Calculated properties

[HSE06-D3(BJ)//r2SCAN+rVV10] bare a-HfO2, reaction Hf(NMe2)4 → Hf(NMe2)3* + NMe2* (Hf(NMe2)4 = tetrakis(dimethylamido)hafnium) at a full inhibitor layer of butanethiol (bound by BuSH → C4H9S* + H*; 0.8 per nm²), supercell area of 1.19 nm² (remark: not checked against measurements; an unconfirmed saddle; one patch of a glass that a learned potential made): transition-state energy referenced to the reactants at infinite separation = -2.06 eV, activation barrier relative to the adsorbed state = 1.27 eV, shift of the transition-state energy by the inhibitor, inhibited less uninhibited surface, each at its best site = 1.59 eV
[transition-state theory on r2SCAN+rVV10] clean (100) surface of TiN, reaction Mo(CO)6 → Mo(CO)5* + CO* at a full inhibitor layer of benzenethiol (bound by PhSH → C6H5S* + ½ H2; 2.8 per nm²), 1.78 nm² supercell, gas pressure 10 Pa (remark: not checked against measurements; from a constrained structure, not a true saddle; its electronic state is in doubt; the inhibitors move aside, over an unknown barrier; with estimated vibrations): lg(A/s⁻¹) for the forward reaction of the adsorbed reactant, T = 250 °C = 10.6, log10 of the forward rate constant from the adsorbed state (s⁻¹) at 250 °C = -2.0
[transition-state theory on optB88-vdW//r2SCAN+rVV10] Cu(111) (clean surface), reaction [C6H6N]* + HfCp2Me2 → Me* + [C6H6N]Hf(C5H5)2Me (HfCp2Me2 = bis(cyclopentadienyl)dimethylhafnium) at a full inhibitor layer of aniline (bound by aniline → C6H6N* + ½ H2; 5.4 per nm²), 1.48 nm² supercell, gas pressure 10 Pa (remark: not checked against measurements; a higher saddle may lie on the way; a surface atom is drawn up, over an unknown barrier; an inhibitor lifts off the surface, over an unknown barrier; from a constrained structure, not a true saddle; includes a rearrangement of the surface; the top may be a constrained point on the way into the layer; with estimated vibrations): log10 of net reaction events per site per second at 150 °C, disregarding competing reactions = -13.0, log10 of net reaction events per site per second at 250 °C, disregarding competing reactions = -10.9, log10 of net reaction events per site per second at 350 °C, disregarding competing reactions = -9.4
[transition-state theory on r2SCAN+rVV10] bare Ru(0001), tricarbonyl(trimethylenemethane)ruthenium adsorbed on a full inhibitor layer of 1-octanethiol (bound by OctSH → C8H17S* + ½ H2; 5.7 per nm²), less one molecule per cell,, 1.57 nm² cell, gas at 10 Pa (remark: not checked against measurements; the reference layer relaxed to a lower form; with estimated vibrations): log10 θ_mol,eq (fractional, non-reactive) at 250 °C = -10.8
[transition-state theory on optB88-vdW//r2SCAN+rVV10] OH-terminated amorphous SiO2 (4.1 OH nm⁻²), reaction [C6H5O]* + MoO2Cl2 → Cl* + [C6H5O]MoO2Cl at a full inhibitor layer of phenol (bound by phenol + OH* → C6H5O* + H2O; 4.1 per nm²), 1.45 nm² supercell, gas pressure 10 Pa (remark: not checked against measurements; one patch of a glass that a learned potential made; the slab has a lower form; with estimated vibrations): log10 of net reaction events per site per second at 250 °C, disregarding competing reactions = -16.5, log10 of net reaction events per site per second at 400 °C, disregarding competing reactions = -12.9, log10 of net reaction events per site per second at 550 °C, disregarding competing reactions = -10.6
[r2SCAN+rVV10] amorphous TiO2 with 4.1 OH per nm², carrying the product of O-H* + Mo(MeCp)(CO)2(NO) → O-Mo(CO)2(NO)* + MeCpH, reaction Mo(CO)2(NO)* + H2 → Mo(CO)(NO)(H2)* + CO, 1.46 nm² cell (remark: one patch of a glass that a learned potential made): Mo–H separation at the saddle point for the bond that forms = 1.97 Å, Mo–C separation at the saddle point for the bond that breaks = 3.00 Å, lower limit of the transition-state imaginary frequency = 293 cm-1
[transition-state theory on optB88-vdW//r2SCAN+rVV10] W(110) (clean surface), reaction Ta(NtBu)(NMe2)3 → Ta(NtBu)(NMe2)2* + NMe2* (Ta(NtBu)(NMe2)3 = (tert-butylimido)tris(dimethylamido)tantalum) at a full inhibitor layer of butanethiol (bound by BuSH → C4H9S* + ½ H2; 6.1 per nm²), 1.48 nm² supercell, gas pressure 10 Pa (remark: not checked against measurements; from a constrained structure, not a true saddle; the final products' energy is unknown; with estimated vibrations): log10 of net reaction events per site per second at 150 °C, disregarding competing reactions = -103.4, log10 of net reaction events per site per second at 250 °C, disregarding competing reactions = -85.0, log10 of net reaction events per site per second at 350 °C, disregarding competing reactions = -72.4